Computed values

With DFT-HSE06, we obtain for an Al-for-Si substitution next to an O vacancy defect (AlSi–VO) in zircon (O4SiZr) (charge 0, spin 1/2, about Cs symmetry, nucleus: O with 1 Al at 1.72 Å and 2 Zr at 2.05 to 2.22 Å, 1.72 Å from the atom with the most spin, mean of 2 alike) an integrated p spin density inside the atomic PAW sphere of 0.016 electrons.
With rev-vdW-DF2, we obtain for the reaction Cu(CH3C(O)CHC(CH2)O)(P(CH3)3)* → Cu(P(CH3)3)* + CH3C(O)CHC(CH2)O* on Al/Cu-terminated η2-CuAl(001) (axes b < c < a) a breaking Cu-O bond distance at the TS of 3.28 Å, an abs(ν_imag) at the TS, rigid slab of 48 cm⁻¹, a Bader charge on the adsorbate in the transition state (net) of -2.03 e and a zero-point energy correction to the forward activation energy of 0.00 eV.
With DFT-r2SCAN, we obtain for a La-for-Zr substitution next to a Ta-for-Zr substitution (LaZr–TaZr) in monoclinic O2Zr [P21/c, No. 14] (lowest formation energy configuration for each q) (remark: not checked against measurements) a relaxation volume ΔV_rel of the 0 charge state of 8.8 Å^3, a slope of the defect formation energy versus biaxial strain in the (001) plane (tensile positive) for charge state 0 of -156 meV/% and a dE_f/dε (uniaxial stress ∥ [100], tensile ε > 0, q = 0) of -49 meV/%.
With DD-RSH-CAM, we obtain for Sb on S's site in Ge4SeS3 [P-1] (an ordered alloy, on the 2i site with 3 Ge neighbours at a mean 2.44 Å) (remark: may be too deep; a charge may not be stable; this method missed its lab check) a (+/0) thermodynamic transition level above the valence band edge of 0.24 eV, a (+/0) thermodynamic transition level below the conduction band edge of 1.33 eV, a (0/-) thermodynamic transition level above the valence band edge of 0.45 eV and a (0/-) thermodynamic transition level below the conduction band edge of 1.12 eV.
With HSE06 ΔSCF, we obtain for a C atom (bonded to 4 Si at 1.80 to 1.91 Å; 1.8 Å from the defect's centre; 0.3 Å into the 4H-SiC from the interface) at a Si dangling bond (backed by three C) (charge +1; 0.6 Å into the 4H-SiC from the interface) in a stack of SiO2/4H-SiC(1-100) stack (remark: atoms' shifts narrowly missed their lab check; one small model of the interface) a C 1s core-level shift relative to the mean binding energy inside defect-free 4H-SiC of 1.20 eV.
Calculations on one HF molecule in Si-rich a-SiN:H with 13 at.% H (Si52N56H16 model) with rev-vdW-DF2 on r²SCAN+rVV10 geometries (remark: not checked against measurements; the glass is a bond-switching model; for the intact gas, which may also react with the glass) yield an insertion energy at the most favorable site (from the gas phase, negative when bound, median across 5 cells) of -0.60 eV.
Calculations on Sc on Hf's site next to a vacancy of O in monoclinic HfO2 [P21/c] (on the O site with 3 Hf neighbours at a mean 2.08 Å, net spin 0 μB at charge +1 and 1 μB at charge 0, in a metastable form at charge 0) with DD-r²SCAN (remark: such values missed their lab check) yield an Eem^vert (e⁻ capture, initial q = +1) of 0.77 eV and an E_abs for electron photoemission to the conduction band from q = 0 (vertical) of 3.40 eV.
Calculations on a N-for-O substitution next to a Sc vacancy defect (NO–VSc) in cubic O3Sc2 (defect charge 0, C1 point symmetry) with RPBE at r²SCAN's lattice yield a nitrogen–oxygen bond distance in the defect center of 1.260 Å.
With HSE06 on r²SCAN+rVV10 geometries, we obtain for a bilayer of MoSiGeN4 (N-Ge-N-Mo-N-Si-N from the bottom) on MoSiGeN4 (N-Si-N-Mo-N-Ge-N from the bottom) in AbBcBbA BcCaCcB stacking (anion positions in capital letters, lowest atomic plane first) (remark: not checked against measurements) an average electrostatic potential at the top-layer atoms relative to the bottom-layer atoms of 88.6 mV.
With DFT-r2SCAN, we obtain for an O atom (bonded to 3 In and 1 Zn; 3.34 Å from the defect) at interstitial H (charge -1; as a hydroxyl; nearest metals Zn at 2.4 Å, In at 2.5 Å, Zn at 2.6 Å, In at 2.8 Å and In at 3.1 Å) in a-InZnO (In:Zn = 2:1) (remark: such values missed their lab check; a learned potential made the glass; metals trap two of the electrons, and in HSE06 such forms are almost never as stable as charge +1; includes a lasting rearrangement of the glass) a ¹⁷O quadrupole coupling C_Q (eQV_zz/h) of -2.09 MHz and a quadrupole asymmetry parameter η of 0.81.
With PBEsol on HSE06 geometries, we obtain for a Si-for-La substitution next to an O vacancy defect (SiLa–VO) in hexagonal La2O3 [P-3m1, No. 164] (q = 0, S = 1/2, 4-fold coordinated O site with a mean La–O distance of 2.39 Å, approximate Cs symmetry) (remark: this charge is never the stable one) a combined contribution of all lanthanum atoms to the net spin magnetisation of 0.64 electrons, a combined contribution of all oxygen atoms to the net spin magnetisation of 0.35 electrons and a combined contribution of all silicon atoms to the net spin magnetisation of 0.01 electrons.
With DFT-r2SCAN, we obtain for the recoil ejection of SiCl from the surface of Si0.5Ge0.5(100)-(2×1) with one H on each dimer atom, then H replaced by Cl at 4.9 per nm² (whole SiCl group kicked along the outward surface normal, 3 Si–Ge bonds to the surface, group's Si atom 2.03 Å below the topmost atom, 1.22 nm² cell, 0 K) (remark: on a coarse k-mesh that may miss the band edges) a calculated pre-recoil slab bandgap of 1.53 eV.
Calculations on a C atom (bonded to 3 H and C) of intact adsorbed EtSH on AlN(0001) slab with three F adatoms per four first-layer Al atoms (at a coverage of 1.00/nm²) with r²SCAN+rVV10 (remark: the slab has an unscreened polarization field; a bond of the surface opens) yield a shortest C–H bond length of 1.09 Å, a longest C–H bond length of 1.11 Å, an interatomic distance between bonded C atoms of 1.52 Å and a perpendicular height above the outermost heavy atom of the adsorbate-free substrate of 0.6 Å.
With rev-vdW-DF2, we obtain for a 6-atom In nanocluster on a single-layer 1T-PtSe2 nanosheet (lowest-energy isomer identified, without surface reaction) (remark: the same calculation in r2SCAN+rVV10 missed its lab check) an average adatom–adatom binding energy per atom of the cluster, isolated-adatom reference (positive = attractive) of 0.11 eV, a detachment energy of one atom to an isolated adatom of 0.18 eV, a cohesive energy per atom of the adsorbed cluster, including its bonding to the surface, vs. free atoms (positive = bound) of 1.93 eV, an energy cost of dividing into two surface-bound clusters with 4 and 2 atoms of 0.40 eV and an energy cost of dividing into two surface-bound clusters with 3 and 3 atoms of 0.47 eV.
With DFT-r2SCAN, we obtain for an O atom (bonded to 1 In and 2 Zn at 1.82 to 2.12 Å) in amorphous indium gallium zinc oxide with an atomic ratio of In:Ga:Zn = 1:3:2 (undefected host, quenched structure no. 8) (remark: such values missed their lab check; a learned potential made the glass) a ¹⁷O quadrupole coupling C_Q (eQV_zz/h) of -2.57 MHz and a quadrupole asymmetry parameter η of 0.75.
Calculations on O vacancy near the amorphous Y2O3/amorphous SiO2 interface (within a-Y2O3, 1.3 Å beyond interface 1, first shell of 4 Y) with DFT-HSE06 (remark: one site in one model; shallow levels aren't counted; a lower structure may be missing) yield a stable charge state at the VBM of amorphous Y2O3 of 2 e and a stable charge q with the Fermi energy at the amorphous Y2O3 conduction-band edge of 0.00 e.
Calculations on one Ne atom in Al2SiO5 in the amorphous state (at one cell's bottleneck, in a ring of 2 Al, 3 Si and 5 O atoms, centred 1.62 Å from the nearest atom of the undisturbed glass, closest contact Ne to O 2.20 Å) with rev-vdW-DF2 on r²SCAN+rVV10 geometries (remark: not checked against measurements; a learned potential made the glass) yield a permeation barrier (highest point on the lowest-barrier path through the glass, relative to the free gas) of 1.82 eV and a migration barrier from the lowest-energy site to the highest saddle point on the most favorable path through the glass of 1.66 eV.
Calculations on a-GaZnO (Ga:Zn = 1:2) (undefected host, quenched structure no. 5) with LAK ΔSCF on r²SCAN geometries (remark: such values missed their lab check; a learned potential made the glass) yield an avg. O 1s − Ga 2p BE separation shift (sample minus β-Ga2O3 crystal) of -0.01 eV and a change in the mean O 1s − Zn 2p binding energy difference relative to crystalline ZnO of -0.15 eV.
With rev-vdW-DF2, we obtain for Rh(C2H4)* on Al/Rh-terminated RhAl(110) precovered with 5.9 AlCl/nm² (lateral cell area: 1.01 nm²) (remark: an adsorbed state may be short-lived) a shortest Rh-Al distance (adsorbate Rh, surface Al) of 2.49 Å, a shortest adsorbate-surface Rh-Rh bond length of 2.89 Å, a longest Rh–C bond in the adsorbed species of 2.24 Å, a r(C–H) within the adsorbate of 1.09 Å and an intramolecular C–C bond length of the adsorbed species of 1.40 Å.
Calculations on Si3Ge (space group P-4m2) in which B replaces 1.04% of the Si atoms (3.8×10²⁰ cm⁻³) (ordered alloy, periodic neutral dopants, site beside 4 Si, r2SCAN lattice of the undoped material, site symmetry -42m, SOC not included) with TASK on r²SCAN geometries (remark: not checked against measurements) yield a calculated undoped band-gap energy Eg0 of 0.757 eV.
With r²SCAN+rVV10, we obtain for Ti_Al at the 180° (10-10) domain wall in wurtzite AlN (IDB* (zigzag) domain wall, total defect charge q = +1, one per 185 Å² of wall area, no bowing or kinks during wall motion) (remark: not checked against measurements) an energy barrier for moving the defect-free domain wall over the same wall area of 6.034 eV.
With r²SCAN+rVV10 with HSE06 band edges, we obtain for a Ti-for-Mg substitution (TiMg) in MgSe2Zn [P-4m2, No. 115] (alloy with ordered site occupancies) (remark: this method missed its lab check on levels) a ZPL position for hole capture by a center of charge 0 of 1.91 eV, a structural relaxation energy after a defect of charge 0 captures a hole of 0.38 eV, a mean energy of the phonons coupled to hole capture by a centre of charge 0 of 25 meV, a lower bound on the HR factor for hole capture at charge 0 of 15.2, a classical activation barrier to radiationless hole capture at a centre of charge 0 of 1.53 eV and a FWHM at 300 K of the luminescence from hole capture by a centre of charge 0 of 0.34 eV.
With optB88-vdW//rev-vdW-DF2, we obtain for (CH3)2NNH2 adsorbed on the Ru(0001) surface with 1.9 preadsorbed Cp ligands per nm² (lateral cell area: 1.59 nm²) (remark: the same calculation in rev-vdW-DF2 missed its lab check on clean surfaces) an adsorption energy ΔE_ads (exothermic negative) of -1.31 eV.
With HSE06 on r²SCAN geometries, we obtain for cubic BN (F-43m) containing 1.3×10²¹ cm⁻³ substitutional Ge on B sites (1.56% site fraction) (neutral dopants in a periodic supercell, undoped r2SCAN lattice parameters, without SOC) (remark: this method missed its lab check) an EF − E_VBM of 6.136 eV, a conduction-electron optical mass m_opt of 0.405 m₀ and a plasma energy Ep without background dielectric screening of 2.13 eV.
Calculations on the reaction Ni(tmeda)(C2H5)Cl* + H* → Ni(tmeda)Cl* + C2H6* on Al-terminated Ni2Al3(10-11) (tmeda: tetramethylethylenediamine) with rev-vdW-DF2 yield a breaking Ni-C bond distance at the TS of 2.95 Å, a C-H bond length in the transition state (forming bond) of 1.60 Å, an abs(ν_imag) at the TS, rigid slab of 1225 cm⁻¹, a Bader charge on the adsorbate in the transition state (net) of -2.82 e and a zero-point energy correction to the forward activation energy of -0.05 eV.
Calculations on a Sc-for-Ga substitution next to interstitial N (Sc_Ga–N_i) in GaN (lowest formation energy configuration for each q) with DD-r²SCAN (remark: not checked against measurements) yield a lowest principal value of the defect elastic dipole, q = -1, Fermi energy at the valence-band maximum (expansion positive) of 15.2 eV, a middle eigenvalue of the elastic dipole tensor, charge state -1, EF at the valence band maximum (positive for lattice expansion) of 18.3 eV and a maximum principal elastic dipole, charge -1, EF − E_VBM = 0 (positive for expansion) of 30.8 eV.
With B3LYP-D4/C-PCM with no outer waters, we obtain for [Pt(NH2OH)(OH)(H2O)2]⁺ dissolved in water (square planar, singlet, ligand bound by 1 amine N, protonated at O on N; ligand, in any protonation state: hydroxylamine) a largest harmonic vibrational wave number ν̃ of 3780 cm⁻¹.
Calculations on the reaction La-O + HCl → La-Cl + H-O of one molecule with one La-O bond in amorphous La2Si2O7 (at one 2.43 Å bond picked for a low transition state, with the attacked La bonded to 9 O, and the leaving O to 1 Si and 2 La at angles of 103° and 110° to the bond) with PBE0-D3(BJ) on r²SCAN+rVV10 geometries (remark: a learned potential made the glass; the molecule falls apart with no barrier; the attacked bond doesn't fully break) yield a calculated Γ-point band gap of the product supercell of 6.86 eV.
Calculations on Be on Ga's site next to F on O's site in β-Ga2O3 [C2/m] (charge +1, spin 1/2, on the Ga site with 4 O at a mean 1.84 Å and the O site with 3 Ga at a mean 1.91 Å, about C1 symmetry, nucleus: Be with 3 O at 1.59 to 1.74 Å and 1 F at 1.71 Å, part of the defect, 1.74 Å from the atom with the most spin) with DFT-HSE06 yield an isotropic ⁹Be HFCC a_iso of 2.62 MHz, a ⁹Be dipolar HFC constant A_dip (A∥ = A_iso + 2A_dip) of -1.20 MHz, an e²qQ/h (⁹Be) of -0.95 MHz, a η of 0.86, an atomic spin population (Voronoi partitioning) of -0.006 electrons and a local s-channel spin population (PAW-sphere projection) of -0.002 electrons.
With rev-vdW-DF2, we obtain for an ordered monolayer of the amine C4H11N (R-NH2 → RNH2*, R = butyl) on clean Pt(111) (4.28 molecules/nm², 2 per cell) a number of gauche torsions along the tails, Ng of 0 per cell, an average number of bonds to the surface of 1 per molecule and an average N–Pt bond length (molecule–surface) of 2.16 Å.
With r²SCAN-D4//ωB97X-D3(BJ), we obtain for the gas-phase ion-pair formation e⁻ + MnEt(CO)5 → MnEt(CO)4⁻ (rearranged) + CO⁺ + e⁻ (remark: not checked against measurements) a thermodynamic threshold (T = 0 K) of 13.23 eV.
Calculations on O vacancy near the amorphous La2O3/amorphous SiO2 interface (3.1 Å from interface 1 on the amorphous La2O3 side, bonded to 4 La atoms, EF at the valence-band top of amorphous La2O3, relative to molecular O2) with DFT-HSE06 (remark: one site in one model; a lower structure may be missing; not checked against measurements) yield an E_f (q = +2) of -2.08 eV.